Simulation summary

Calculations on the hydrogen–nitrogen complex (H<sub>i</sub>–N<sub>i</sub>) in monoclinic HfO<sub>2</sub> (M<sub>tot</sub> = 1 μ_B at q = -1, M<sub>tot</sub> = 0 μ_B at q = -2, metastable state at q = -2) with r²SCAN (remark: one charge is never the lowest (negative U); the same atoms are lower as another defect) yield a mass-weighted displacement ΔQ between the charge states (-1/-2) of 3.89 amu^½ Å and a largest displacement of an atom between the charge states (-1/-2) of 0.29 Å.

With ωB97M-V//ωB97X-D3(BJ), we obtain for the gas-phase dissociative ionization e⁻ + Ta(SH) → Ta⁺ + SH + 2 e⁻ (remark: not checked against measurements; a ground state's spin is unsure; an atom's spin-orbit lowering may be too small) a thermochemical threshold energy at 0 K of 10.90 eV.

With r²SCAN, we obtain for an O atom (bonded to 1 In, 1 Ga and 2 Zn; 3.20 Å from the defect) at interstitial H (charge +1; as a hydroxyl; nearest metals Zn at 2.5 Å, Zn at 2.6 Å, In at 2.8 Å, Zn at 2.9 Å and Zn at 3.0 Å) in amorphous InGaZnO_x (In/Ga/Zn molar ratio 2/1/2) (remark: not checked against measurements; a learned potential made the glass; without the cell's charged background, about 0.2 eV higher per unit of positive charge; with the core hole its sign may differ) an initial-state O 1s binding-energy shift (relative to its element's mean in the defect-free film) of 0.30 eV and an initial-state O 1s binding-energy shift (relative to the same atom without the defect) of 0.10 eV.

With ωB97M-V//r2SCAN+rVV10, we obtain for the etch reaction MgCl2(s) + H(Me2amd)(g) → MgCl(Me2amd)(g) + HCl(g) (Me2amd = N,N'-dimethylacetamidinate) of bulk MgCl2 (R-3m) (remark: only r2SCAN+rVV10 has a lab check's verdict) an overall reaction energy per atom removed of 2.83 eV.

With transition-state theory on HSE06-D3(BJ)//r2SCAN+rVV10, we obtain for MoO2Cl2 adsorbed on a full inhibitor layer of aniline (bound by aniline + OH* → C6H6N* + H2O; 2.7 per nm²), less one molecule per cell, on a-TiO<sub>2</sub> with an OH site density of 4.1 sites/nm² (in-plane cell area 1.46 nm²) (remark: not checked against measurements; one patch of a glass that a learned potential made; with estimated vibrations) a Arrhenius activation energy of molecular desorption (400 °C) of 1.54 eV, a log10 of the rate constant of molecular desorption in s⁻¹ (250 °C) of 3.0, a log10 of the rate constant of molecular desorption in s⁻¹ (400 °C) of 6.4 and a log10 of the rate constant of molecular desorption in s⁻¹ (550 °C) of 8.4.

With r2SCAN+rVV10//rev-vdW-DF2, we obtain for the reaction cyclo[CCHCHCCHCH]* → CHCHCCHCHC* on W(110) (remark: not checked against measurements) a reaction energy (each species adsorbed separately) of -1.63 eV.

Calculations on an O atom (bonded to 3 Ga; 3.60 Å from the defect) at interstitial H (charge +1; as a hydroxyl; nearest metals Ga at 2.5 Å, Ga at 2.7 Å, Ga at 2.8 Å, Ga at 2.8 Å and Ga at 2.8 Å) in amorphous Ga2O3 with HSE06 on r2SCAN geometries (remark: such values missed their lab check; a learned potential made the glass) yield a quadrupole coupling C_Q of ¹⁷O of 6.28 MHz.

Calculations on the first intermediate in the aqueous cleavage of the Si-Si bond of Si(OH)3-SiH3 (a cluster model of silicon) by HO2⁻ (keeping its O-O bond) (3 further explicit waters, etchant at 1 mol/L, associative path; at this point: adduct) with ωB97M-V/SMD//B3LYP-D4 yield a Si-Si Wiberg bond order (bond to the leaving group) of 0.82, an intrinsic atomic orbital charge on the central Si of 1.53 e and an intrinsic atomic orbital charge on the leaving Si of 0.25 e.

With RPBE//rev-vdW-DF2, we obtain for O adatom on Al/Co-terminated CoAl(110) (remark: the same calculation in rev-vdW-DF2 missed its lab check) a formation energy (against H2O(g) and H2(g)) of -0.31 eV.

With LDA, we obtain for perovskite SrHfO3 ((001) film at -3% biaxial strain, space group I4/mcm, pseudocubic axes a ≤ b, single domain at 0 K and fixed strain) (remark: not checked against measurements; its symmetry isn't settled) a mean static permittivity of 26.3, a static permittivity normal to the film of 28.6, a static permittivity along a of 25.2, a static permittivity along b of 25.2 and a static permittivity along c of 28.6.

Calculations on a C atom (in C6MoO6; bonded to O and Mo, and to N of the surface) of reacted Mo(CO)6 (turned into C6H2MoNO6 (with NH2 from the slab, on Si)) on amorphous Si<sub>3</sub>N<sub>4</sub> (NH<sub>2</sub>: 4.3 nm⁻², NH: 4.3 nm⁻²) (at a coverage of 0.86/nm²) with PBEsol ΔSCF on r2SCAN+rVV10 geometries (remark: not checked against measurements; one small patch, and a learned potential made the glass; the surface is metastable, as it has a lower form; other products may be lower; less sure, as electrons probably drifted into a level that the hole pulls down) yield a core-level C 1s binding-energy shift (relative to C bonded to O and Mo in gaseous hexacarbonylmolybdenum) of -2.39 eV.

Calculations on an W atom inserted into amorphous W<sub>2</sub>C (initially placed in the largest voids and relaxed, averaged over sites) with r²SCAN (remark: a learned potential made the glass) yield a Bader charge of W (at rest) of 0.84 e, a Bader volume of W (at rest) of 13.5 Å³, a magnetic moment of W (at rest) of 0.0 μB and a distance from W to its nearest atom (at rest) of 2.13 Å.

With r2SCAN on HSE06 geometries, we obtain for a missing phosphorus atom (VP) in zinc-blende InP (charge +2, spin 1/2, about C3v symmetry, nucleus: In with 3 P at 2.51 Å, 4.64 Å from the atom with the most spin) (remark: this charge is never the stable one; the isotropic part lacks core polarization; in a test radical the isotropic part was over 25% off the all-electron value) an isotropic ¹¹⁵In hyperfine coupling a of 42.0 MHz and an axial ¹¹⁵In hyperfine coupling b (A∥ = a + 2b) of 33.3 MHz.

With scalar-relativistic ωB97M-V, we obtain for an isolated system of one neutral cesium atom and one neutral lanthanum atom (ΔE = E<sub>pair</sub> − ΣE_atom, lowest electronic state identified) (remark: not checked against measurements) an interaction energy (0.35 Å apart) of 10882.1 eV, an interaction energy (0.4 Å apart) of 7499.6 eV, an interaction energy (0.45 Å apart) of 5353.6 eV, an interaction energy (0.5 Å apart) of 3824.5 eV, an interaction energy (0.6 Å apart) of 2093.8 eV and an interaction energy (0.7 Å apart) of 1277.0 eV.

With GGA-PBEsol, we obtain for F at the Σ9 (221)[1-10] symmetric tilt grain boundary in fcc Rh (one solute atom per 0.87 nm²) (remark: only its sign in r2SCAN was checked against measurements) a Rice-Wang change in the work of separation per solute atom (negative if embrittling) (solute left where the cleavage finds it) of -2.03 eV.

Calculations on Mo(CO)6 adsorbed on a full inhibitor layer of (dimethylamino)dimethyl(octyl)silane (bound by SiMe2(nOct)(NMe2) + H* → SiC10H23* + C2H7N; 2.7 per nm²) on a-Al<sub>2</sub>O<sub>3</sub> with an OH site density of 7.2 sites/nm² (in-plane cell area 1.11 nm²) with r2SCAN+rVV10 (remark: one patch of a glass that a learned potential made; the slab has a lower form) yield a shortest distance from the molecule's C to an inhibitor's H of 2.72 Å, a height of the precursor's Mo above the undisturbed layer's top heavy atom of -2.4 Å and a net Bader charge of the adsorbed molecule of -0.05 e.

Calculations on an O atom (bonded to 1 In, 1 Ga and 1 Zn at 1.84 to 2.05 Å) in amorphous InGaZnO_x (In/Ga/Zn molar ratio 1/3/6) (undefected host, quenched structure no. 2) with r²SCAN (remark: such values missed their lab check; a learned potential made the glass) yield a quadrupole coupling C_Q of ¹⁷O of 5.47 MHz and a field-gradient asymmetry η of 0.44.

With GGA-PBEsol, we obtain for the (111)[1-10] symmetric tilt grain boundary in C11b WSi2 (remark: not checked against measurements; the cut leaves faces that lie above the crystal's plain ones) a work of separation of 3.68 J/m².

Calculations on the gas-phase reaction ZrPh(NMe2)3 → Zr(NMe2)3 + Ph with ωB97M-V//PBE0-D3(BJ) (remark: not checked against measurements) yield a bond dissociation enthalpy at 298 K of 361.6 kJ/mol, a Gibbs energy of reaction at 298 K and 1 bar of 310 kJ/mol, a Gibbs energy of reaction at 500 K and 1 bar of 273 kJ/mol and a Gibbs energy of reaction at 700 K and 1 bar of 236 kJ/mol.

With LAK + Landauer transport, we obtain for C solute at the (11-21)[1-100] STGB in hcp Ru (at interstitial sites, 4.77 atoms nm⁻² of solute) (remark: the same calculation in r2SCAN missed its lab check on pure metals' clean boundaries) a specific resistance added to the clean boundary's of 0.255 fΩ m², a specific resistance of 0.654 fΩ m², a mean electron reflection probability of 50.7 % and a Landauer conductance per area of 0.7758 ×10¹⁵ S/m².

Calculations on an In atom (bonded to 6 O; 3.83 Å from the defect) at an O vacancy (charge 0; the missing O was bonded to 2 In, 1 Ga and 1 Zn; nearest metals In at 1.6 Å, In at 2.0 Å, Zn at 2.5 Å, Ga at 2.8 Å and Zn at 3.6 Å) in amorphous In-Ga-Zn oxide (In:Ga:Zn = 5:1:3) with r²SCAN (remark: not checked against measurements; a learned potential made the glass; with the core hole its sign may differ) yield an initial-state In 1s binding-energy shift (relative to its element's mean in the defect-free film) of -0.39 eV and an initial-state In 1s binding-energy shift (relative to the same atom without the defect) of -0.13 eV.

With r²SCAN, we obtain for N trapped at a vacancy of Os in OsAl (Pm-3m) (N coordination: 2 Al + 3 Os) (remark: not checked against measurements) a binding energy of interstitial N to the vacancy (positive if they attract, without zero-point energy) of 0.67 eV and a binding energy of interstitial N to the vacancy (positive if they attract, with zero-point energy) of 0.67 eV.

With r2SCAN+rVV10, we obtain for layered hexagonal (held flat) AlN with B on 16.7% of the cation sites (clamped to the wurtzite phase's (0001) plane at -2% biaxial strain, one quasi-random Al40B8N48 cell) a mean Bader charge of Al of 2.51 e, a mean Bader charge of B of 2.30 e and a mean Bader charge of N of -2.47 e.

With one-shot HSE06 on r2SCAN+rVV10 orbitals and geometries, we obtain for an isolated slab with 2 metal-atom layers built from bulk antipolar Pbca ZrO<sub>2</sub> in the (211) orientation (indexing cell: 10.1 × 5.3 × 5.1 Å, adsorbates: none) (remark: not checked against measurements; it may have no barrier to the lower form; only metastable) a surface energy (mean of both faces) of 1.1 J/m² and an energy relative to the bulk monoclinic (P21/c) phase of 867.7 meV per cation.

With LDA, we obtain for wurtzite Zn0.67Mg0.33O with Sr on 8.33% of the cation sites (stress-free, one quasi-random Zn28Mg16Sr4O48 cell) (remark: not checked against measurements) a lattice constant a of 3.267 Å and a lattice constant c of 5.150 Å.

Calculations on an N dangling bond bonded to two Si, close to the interface of Si<sub>3</sub>N<sub>4</sub> on polar Al<sub>0.25</sub>Ga<sub>0.75</sub>N faces (5.5 Å into the amorphous Si3N4 from interface 1, the metal face, (0001), of Al0.25Ga0.75N against Si3N4, total charge 0, reaction: N• + H2 → N-H + H) with HSE (remark: one path at one site in one model; an end point may not be fully relaxed; the path dips below its end; not checked against measurements) yield a reaction energy (final less initial state) of -1.11 eV.

With HSEsol, we obtain for lanthanum substituting for hafnium (LaHf) in hafnon (HfSiO<sub>4</sub>) (minimum-energy configuration at every charge state) (remark: the supercell may bias an open shell's anisotropy; not checked against measurements) a slope of the formation energy with tensile biaxial strain in the (001) plane (charge 0) of -325 meV/%, a slope of the formation energy with tensile strain under uniaxial stress along [100] (charge 0, minimum over orientations) of -169 meV/% and a slope of the formation energy with tensile strain under uniaxial stress along [100] (charge 0, maximum over orientations) of -138 meV/%.

With HSE, we obtain for interstitial Rh in wurtzite GaN (P63mc) (in its lowest form at each charge) (remark: not checked against measurements) a relaxation volume (charge 0) of 20.0 Å³, a slope of the formation energy with tensile biaxial strain in the (001) plane (charge 0) of -385 meV/%, a slope of the formation energy with tensile strain under uniaxial stress along [100] (charge 0, minimum over orientations) of -154 meV/% and a slope of the formation energy with tensile strain under uniaxial stress along [100] (charge 0, maximum over orientations) of -116 meV/%.

With r²SCAN, we obtain for one N atom replacing one O atom in a-InGaZnO<sub>4</sub> cooled at a rate of 3 K ps⁻¹ (nearest neighbors of the original O atom: Zn (1.96 Å), Ga (2.02 Å), In (2.19 Å), In (2.26 Å)) (remark: a learned potential made the glass; not checked against measurements, and a related check on crystals missed; a single hole may be bound too weakly; one site in one model) an effective correlation energy U of -0.16 eV.

Calculations on a gold interstitial defect (Au<sub>i</sub>) in WN (Pm-3m) with optB86b-vdW on r2SCAN geometries (remark: not checked against measurements) yield a solution energy (against bulk Au) of 5.14 eV.

With HSE06-D3(BJ)//r2SCAN+rVV10, we obtain for the reaction O-H* + Hf(NMe2)4 → O-Hf(NMe2)3* + HNMe2 (first ligand exchange) on bixbyite In<sub>2</sub>O<sub>3</sub>(111) with a bridging hydroxyl coverage of 3.4 OH/nm² (in-plane supercell area 1.78 nm²) (remark: r2SCAN+rVV10 missed its lab check on barriers; a barrierless path may exist; a lower path may exist) an activation barrier (from the adsorbed state) of 0.20 eV, a transition-state energy (relative to the separated reactants) of -2.08 eV, a reverse barrier (from the adsorbed products) of 0.14 eV and an overall barrier (largest rise from any state to a later one, desorption included) of 0.33 eV.

With GGA-PBEsol, we obtain for polar orthorhombic (Pca21) Hf<sub>0.5</sub>Zr<sub>0.5</sub>O<sub>2</sub> with Pb on 3.12% of the cation sites and compensating vacancies on 1.56% of the O sites (zero pressure, one Zr<sub>16</sub>Hf<sub>15</sub>PbO<sub>63</sub> SQS) (remark: not checked against measurements) a lattice constant a of 5.258 Å, a lattice constant b of 5.032 Å and a lattice constant c of 5.075 Å.